PBEsol predicts that the vacancy-mediated jump of one V solute atom into an adjacent vacant Cu site in Cu (Fm-3m, cubic) (2.53 Å jump with fractional vector 0, 0.5, 0.5) (remark: not checked against measurements; sensitive to the k-points; not relaxed in its magnetic state) has a forward hop barrier of 0.61 eV.
r2SCAN+rVV10//rev-vdW-DF2 predicts that Ru(CH2CHCHCH2)(PhEt) adsorbed on Ru(0001) precovered with 7.5 NH per nm² (1.59 nm² cell, PhEt: ethylbenzene) (remark: the same calculation in rev-vdW-DF2 missed its lab check on clean surfaces) has an adsorption energy, with more negative values meaning stronger binding of -1.59 eV and a change in adsorption energy relative to the clean surface (positive = weaker binding) of 2.33 eV.
transition-state theory on HSE06-D3(BJ)//r2SCAN+rVV10 predicts that the reaction Ge2H6(g) → Ge2H5* + H* (dissociative adsorption) at two bonded surface atoms (bare Si and bare Si) on H-covered Si(110) surface, apart from the reacting sites (1.25 nm² cell) (remark: r2SCAN+rVV10 missed its lab check on barriers) has a decadic logarithm of the rate per available site in 1/s, from the gas phase over the barrier, at 1 Torr and 400 °C of 3.6, a decadic logarithm of the rate per available site in 1/s, from the gas phase over the barrier, at 1 Torr and 600 °C of 3.2, a decadic logarithm of the rate per available site in 1/s, from the gas phase over the barrier, at 1 Torr and 800 °C of 3.0, a decadic logarithm of the rate per available site in 1/s, from the gas phase over the barrier, at 1 Torr and 1000 °C of 2.9, a common logarithm of the rate constant in s⁻¹ for the adsorbed reactant to cross the barrier at 400 °C of 10.0 and a common logarithm of the rate constant in s⁻¹ for the adsorbed reactant to cross the barrier at 600 °C of 10.7.
RPBE//rev-vdW-DF2 gives MoOCl4(ads) → MoCl4(ads) + O(ads) on tetragonal MoSi2(112) (Si termination, O precoverage 12.1 nm⁻²) (1.24 nm² cell) (remark: the surface itself rearranges; an adsorbed state may be short-lived; it may split as it lands; the layer has a lower arrangement that the search missed; the barrier may be too high, as the path starts above the reactants' lowest state; may include a further rebuilding of the surface) an E_TS − E_IS, with the adsorbed reactant as initial state of 2.27 eV.
PW6B95-D3(BJ)//ωB97X-D3(BJ) gives the reactant complex of the gas-phase ligand exchange Ni(CH2CHCH2)Cp + Al(CH3)3 → Ni(CH3)Cp + Al(CH2CHCH2)(CH3)2 (singlet) (remark: not checked against measurements) an enthalpy relative to the separated reactants at 298 K of -34.6 kJ mol⁻¹.
HSE06-D3(BJ)//r2SCAN+rVV10 predicts that the reaction O-H* + Mo(C6H6)2 → O-Mo(C6H6)(C6H6·H)* at a full inhibitor layer of acetic acid (bound by AcOH + OH* → C2H3O2* + H2O; 3.4 per nm²) on a-SiO2 (4.1 OH/nm²) (1.45 nm² cell) (remark: not checked against measurements; a structure isn't fully relaxed; one patch of a glass that a learned potential made; the slab has a lower form) has a ΔE_TS (vs. separated reactants) of 2.22 eV, a shift of the transition-state energy by the inhibitor, inhibited less uninhibited surface, each at its best site of 2.07 eV and a ΔE, separated reactants → adsorbed products of 1.45 eV.
CCSD(T)//ωB97X-D3(BJ) predicts that the gas-phase formation of TiHCl3 and BH2CH3 from Ti(CH3)Cl3 and BH3 via ligand exchange (remark: not checked against measurements) has a heat of reaction ΔH at 298 K of 9.1 kJ mol⁻¹.
rev-vdW-DF2 predicts that the reaction C2H2* + O* → CHC* + OH* on the Mo(111) surface (remark: this method missed its lab check) has a reaction barrier referenced to the separately adsorbed reactants of 1.22 eV.
r2SCAN gives a Zn atom (neighbours O at 1.92, 1.97, 2.00 and 2.00 Å; nearest metal Zn at 3.17 Å; 3.14 Å from the defect) at an O vacancy holding one H (charge 0; as H on metal; the missing O was bonded to 2 In and 1 Ga; nearest metals Ga at 1.8 Å, In at 2.0 Å, In at 3.0 Å, Zn at 3.1 Å and In at 3.8 Å) in reduced-density amorphous InGaZnO4 (ρ = 4.75 g cm⁻³) (remark: a learned potential made the glass; this form is never the stable one in HSE06) a N_s↑ − N_s↓ in the atom's PAW sphere of 0.002 electrons, a p contribution to the atom's net spin in its projector augmented-wave (PAW) sphere of 0.002 electrons and an atomic d spin population ρ_d within the PAW radius of 0.004 electrons.
HSE06+rVV10 on r2SCAN+rVV10 geometries predicts that one Ta atom on free-standing monolayer 1H-MoS2 with O in place of one S of the upper face (remark: not checked against measurements; a trap on the path costs more to leave; from below, a trap on the path costs more to leave) has a through-layer migration barrier for an atom landing on the upper face, relative to its landing site of 2.28 eV and a bottom-to-top penetration barrier (E_b) from the as-landed adsorbed state of 0.96 eV.
PBEsol predicts that wurtzite-structure AlN with 25% of its cation sites occupied by Yb (stress-free, one quasi-random Al36Yb12N48 cell, single domain) (remark: not checked against measurements) has an elastic constant C11 of 285 GPa, an elastic constant C12 of 136 GPa, an elastic constant C13 of 122 GPa, an elastic constant C33 of 239 GPa and an elastic constant C44 of 87 GPa.
r2SCAN+rVV10 gives layered hexagonal (held flat) Al0.75Sc0.25N with Ca on 4.17% of the cation sites and Zr on 4.17% of the cation sites (stress-free, one quasi-random Al32Sc12Zr2Ca2N48 cell) an effective coordination number of Al of 4.5, an average bond length l_av of Al of 1.974 Å, an effective coordination number of Zr of 4.8, an average bond length l_av of Zr of 2.099 Å, an effective coordination number of Sc of 4.8 and an average bond length l_av of Sc of 2.115 Å.